* Fe15RuPt40 [P1]: r²SCAN mass density 17.64 g/cm^3, energy above the convex hull of competing phases 80 meV per atom, cohesive energy 5.64 eV/atom, DOS at the Fermi level 0.70 per eV per atom
* rock-salt scandium monoarsenide [Fm-3m, #225]: r²SCAN mass density 4.85 g/cm^3, cohesive energy 5.03 eV/atom, DOS at the Fermi level 0.107 per eV per atom [experiment: cohesive energy = 227 kcal/mol (six-coordinate structure)]
* Zn2TeSe [I-42d, #122]: r²SCAN mass density 5.49 g/cm^3, energy above the convex hull of competing phases 15 meV per atom, cohesive energy 2.63 eV/atom
* ZrPd6Au [P4/mmm, #123]: r²SCAN mass density 12.18 g/cm^3, energy above the convex hull of competing phases 1 meV per atom, cohesive energy 4.71 eV/atom, DOS at the Fermi level 0.52 per eV per atom